| formula | space group | case | theory | minimum Nb–Nb nearest-neighbor distance [Å] | smallest separation between any niobium atom and its nearest aluminum neighbour [Å] | minimum Al–Al nearest-neighbor distance [Å] |
|---|---|---|---|---|---|---|
| aluminum | Fm-3m, no. 225 | random substitution of aluminum by niobium, 5.8 per 100 lattice sites | DFT-PBEsol | 2.84 | 2.73 | 2.71 |